Computed values

| Compound | Symmetry | System | Method | Remark | Specific surface energy [J m-2] |
|---|---|---|---|---|---|
| Zr5Ag intermetallic | P4/mmm | (101) facet, 12.2 Å film | HISS | doubtful: it includes the strain energy of another functional's geometry | 1.84 |
| TaCu2Al | P4/mmm | (110) surface, 4.0 Å film | r2SCAN | - | 1.85 |
| Hf3Si (hafnium silicide) | I-4 | (100) facet, 10.8 Å film | SevenNet-l3i5 (machine-learned potential) | - | 1.66 |
| Mn3Fe intermetallic | P63/mmc | (10-11) facet, 11.5 Å film | LDA | doubtful: it includes the strain energy of another functional's geometry | 4.23 |
| MgLa2HfO6 | R-3 | (11-20) surface, 11.4 Å film | SevenNet-l3i5 (machine-learned potential) | doubtful: the cells may differ in a second way, such as a distortion that only some of them made, so their differences needn't come from the stated change | 0.96 |
| Ir5CoAl4 | P4/mmm | (110) surface, 6.3 Å film | PET-OMat-S (machine-learned potential) | - | 1.96 |
| NbP2 | C2/m | (110) surface, 9.0 Å film | LDA | doubtful: it includes the strain energy of another functional's geometry | 1.92 |
| TiNiCuAl | F-43m | (110) surface, 4.2 Å film | EAM (force field) | - | 1.40 |
| YAu6Al intermetallic | C2/m | (010) facet, 6.5 Å film | HSE06 | doubtful: it includes the strain energy of another functional's geometry | 1.01 |
| NiSiP2 | P3m1 | (11-20) surface, 6.9 Å film | HSE06 | doubtful: it includes the strain energy of another functional's geometry | 1.00 |
| Ti2Ge (titanium germanide) | I4/mcm | (101) facet, 11.7 Å film | PBEsol | - | 2.06 |
| SrZn2Ge2 (strontium zinc germanide) | P4/nmm | (100) facet, 6.5 Å film | LDA | doubtful: it includes the strain energy of another functional's geometry | 0.97 |
| Pd3InSn2 | Cmcm | (110) surface, 12.2 Å film | r2SCAN | - | 1.06 |
| Cs2SnBrI3 | Immm | (100) facet, 11.5 Å film | r2SCAN | doubtful: the k-mesh, or the interpolation on it, may be too coarse | 0.08 |
| Ni5As | C2/m | (110) surface, 4.1 Å film | r2SCAN | - | 1.71 |
| CoPdNi2 intermetallic | P3m1 | (11-20) facet, 5.1 Å film | HSE06 | doubtful: it includes the strain energy of another functional's geometry | 1.52 |
| NbW4Mo intermetallic | P3m1 | (11-20) facet, 9.0 Å film | MS-B86bl | doubtful: it includes the strain energy of another functional's geometry | 3.23 |
| Ti3Ir2In3 intermetallic | P-62m | (10-10) facet, 19.0 Å film | PBEsol | - | 2.00 |
| Zr2NbRh intermetallic | P4/mmm | (110) facet, 9.3 Å film | PET-OMAD-S (machine-learned potential) | - | 1.68 |
| VRu2Zn intermetallic | Fm-3m | (110) facet, 8.4 Å film | SevenNet-0 (machine-learned potential) | - | 2.15 |
| LiSeAsS | Cm | (010) facet, 10.6 Å film | r2SCAN | - | 0.14 |
| PbHg4Se5 (lead mercury selenide) | Imm2 | (100) facet, 6.6 Å film | PBEsol | - | 0.20 |
| InGa4P4As | Cm | (010) facet, 7.9 Å film | SCAN+rVV10 | doubtful: it includes the strain energy of another functional's geometry | 0.89 |
| α-HGaO2 | - | (010) facet, 4.5 Å film | r²SCAN+D3(BJ) | doubtful: it includes the strain energy of another functional's geometry | 1.48 |
| Y2RuNi intermetallic | Fm-3m | (110) facet, 4.7 Å film | r2SCAN | - | 1.28 |
| Hg2Zn3SeTe4 | R3m | (11-20) facet, 8.7 Å film | Stillinger-Weber (force field) | - | 0.60 |
| perovskite calcium ferrate(IV) | Pnma | (100) facet, 5.3 Å film | r2SCAN | - | 0.93 |
| NpNi2Ge2 (neptunium nickel germanide) | I4/mmm | (100) facet, 8.0 Å film | SOGGA | not the ground state; doubtful: it includes the strain energy of another functional's geometry | 1.85 |
| TiFe2Co5 | I4/mmm | (100) surface, 7.7 Å film | PBEsol | doubtful | 2.61 |
| Fe6Co2N (iron cobalt nitride) | I4/mmm | (101) facet, 12.3 Å film | PBEsol | - | 2.75 |
| Co3PdNi2 intermetallic | P4/mmm | (110) facet, 3.5 Å film | PBEsol | - | 2.42 |
| ScNbCo2 intermetallic | P4/mmm | (110) facet, 4.3 Å film | PBEsol | - | 1.67 |